{"compound": "post-reaction complex for the gas-phase ligand metathesis WF6 + Zn(C2H5)2 → W(C2H5)F5 + Zn(C2H5)F", "system": "spin singlet", "method": "ωB97M-V//ωB97X-D3(BJ)", "remark": "not checked against measurements", "enthalpy relative to the separated reactants at 298 K [kJ mol⁻¹]": -64.0}
{"compound": "MoOF4···SiCl3 pre-reaction complex for gas-phase abstraction leading to MoOF3 + SiCl3F", "system": "2S+1 = 2", "method": "ωB97M-V//ωB97X-D3(BJ)", "remark": "not checked against measurements", "enthalpy relative to the separated reactants at 298 K [kJ mol⁻¹]": -21.2}
{"compound": "product complex of the gas-phase silylation Mo(CH2CHCH2)Cp(CO)2 + SiH4 → Mo(SiH3)Cp(CO)2 + CH3CHCH2", "system": "spin singlet", "method": "PW6B95-D3(BJ)//ωB97X-D3(BJ)", "remark": "not checked against measurements", "enthalpy relative to the separated reactants at 298 K [kJ mol⁻¹]": -13.5}
{"compound": "reactant complex of the gas-phase reaction HfCpCl3 + Si(OSiH3)3 → HfCpCl2 + SiCl(OSiH3)3", "system": "doublet; second reactant: a molecular model of an E′ centre, which is a threefold Si with an unpaired electron; surface modeled: silica", "method": "r2SCAN-D4//ωB97X-D3(BJ)", "remark": "not checked against measurements; strong spin-orbit coupling is left out", "enthalpy relative to the separated reactants at 298 K [kJ mol⁻¹]": -52.0}